Simulation summary

| compound | space group | case | method | remark | relative energy taking the P1 atomic ordering with 75% unlike-species pairs as zero [meV/atom] |
|---|---|---|---|---|---|
| Cs₄Se₂TeS₃ | Cc | P1-ordered, unlike-pair fraction 62% | PBEsol | doubtful: a label or description may not fit the structure that was computed | -2.737 |
| As₅P₃ | P1 | P1-ordered, unlike-pair fraction 42% | RPA@r²SCAN | - | -5.943 |